- orthorhombic ZrFeCo (Imma, orthorhombic): r²SCAN average formation energy E_f for a vacancy set 2.15 eV
- Dy14In2O23(O2) (P1): r²SCAN heat of formation -3.53 eV per atom
- tetragonal KTlBr4 (I4mm, tetragonal): r²SCAN+rVV10 mean atomic volume 34.9 Å³/atom
- orthorhombic SbO(AsO4) (P212121, orthorhombic): HSE theoretical energy gap 4.07 eV
- orthorhombic NaCuZnIn2Te5 (P212121, orthorhombic): r²SCAN crystallographic density Dx 5.46 g cm⁻³, energy relative to competing phases 28 meV per atom, crystal binding energy relative to isolated atoms 2.79 eV per atom
- monoclinic lanthanum tantalate: an optimally tuned hybrid (PBE-based, with a spin-orbit correction) offset of the lowest direct gap above the band gap, calculated with the optimally tuned hybrid 0.11 eV
- orthorhombic Ta2Si3As (010) (Cmcm, orthorhombic): r²SCAN H adsorption energy (r2SCAN) -0.04 eV, S adsorption energy (r2SCAN) 0.21 eV, hydrogen adsorption energy minus sulfur adsorption energy with the r2SCAN meta-GGA functional -0.25 eV
- tetragonal Mg2Rh2PtBi (P4/nmm, tetragonal): r²SCAN heat of formation -0.42 eV per atom